Simulation summary

We ran DFT-HSE06 on Ru5Mo3 [P4/mmm] and found that its V/N is 15 Å³/atom.
We ran DFT-r2SCAN on Na2AgCoCl6 [No. 164] and found that its electron effective mass is 1.71 m_e.
We ran DFT-r2SCAN on Ta4InSnC2 [No. 187] and found that its density is 13.07 g/cc, its mean nearest-neighbour (NN) spacing is 2.386 Å, its cell parameter a is 3.194 Å, its lattice constant c is 14.11 Å and its ⟨d⟩ from the Ta site to its 3 NNs is 2.185 Å.
We ran WC on ordered Ba0.5Sr0.5In [No. 160] and found that its ΔHf is -0.4 eV/atom.
When MnPt2Ni4 [No. 12] is calculated with DFT-PBEsol, the density of electronic states g(E) within roughly 0.2 eV on either side of the Fermi level is 1.418 states/eV per atom, the spin polarisation in the vicinity of the Fermi level is -40.89 % and the maximum local spin moment is 3.413 μB.
We ran DFT-r2SCAN on SrB2PtO6 [No. 148] and found that its hole conductivity effective mass (directional harmonic mean) is 2.219 m_e.
When CoNi2Sn3 [No. 164] is calculated with PET-OMat-S (machine-learned potential), the ΔHf is 0.1 eV/atom.
We ran DFT-HSE06 on Pt2AgAuGa4 [Pm] (+2% biaxial strain in the (010) plane) and found that its calculated band gap Eg is 0.0 eV.